Calculated properties

Q: What does optPBE-vdW give for In4NP2As (space group C2) (remark: doubtful: it includes the strain energy of another functional's geometry)?
A: The E − E(Pmm2 order, 29% unlike pairs) is -26.28 meV/atom.